Calculated properties

According to DD-PBE0 on HSE06 geometries, a substitutional Ni impurity at the Zr site in baddeleyite (zirconium oxide) (charge -2, spin 1, about C1 symmetry, nucleus: Zr with 7 O at 1.97 to 2.33 Å, 3.8 Å from the atom with the most spin) (remark: hardly checked against measurements for such a metal; the isotropic part is numerically unsure by about 3 MHz; the isotropic part lacks core polarization) has a ⁹¹Zr isotropic hyperfine coupling constant of -4.50 MHz. According to PBEsol on HSE06 geometries, a substitutional F impurity at the O site paired with a substitutional N impurity at the O site in zircon (ZrSiO$_4$) (charge +1, spin 1/2, about Cs symmetry, nucleus: Zr with 6 O at 2.05 to 2.25 Å, 1 N at 2.30 Å and 1 F at 2.34 Å, 2.3 Å from the atom with the most spin) (remark: the isotropic part is numerically unsure by about 3 MHz; the isotropic part lacks core polarization) has a ⁹¹Zr isotropic hyperfine coupling constant of 7.02 MHz. According to HSE06, a substitutional Al impurity at the Zr site paired with a substitutional Ti impurity at the Hf site in hafnium zirconate in Pc, No. 7 (polar orthorhombic phase, Hf and Zr in alternate (001) planes, charge 0, spin 1/2, about C1 symmetry, nucleus: Zr with 7 O at 2.03 to 2.46 Å, 2.46 Å from the atom with the most spin) (remark: a lower, rearranged state exists; the isotropic part is numerically unsure by about 3 MHz; the isotropic part lacks core polarization) has a ⁹¹Zr isotropic hyperfine coupling constant of 5.35 MHz. At the r²SCAN on HSE06 geometries level, a substitutional Ti impurity at the Hf site paired with a substitutional Zr impurity at the Hf site in hafnium dioxide in Pca2$_1$, No. 29 (charge -1, spin 1/2, about C1 symmetry, nucleus: Zr with 7 O at 2.04 to 2.30 Å, part of the defect, 3.73 Å from the atom with the most spin) (remark: hardly checked against measurements for such a metal; the isotropic part is numerically unsure by about 3 MHz; the electron may be partly the host's own; the isotropic part lacks core polarization; in a test radical the isotropic part was over 25% off the all-electron value) shows a ⁹¹Zr isotropic hyperfine coupling constant of 2.50 MHz.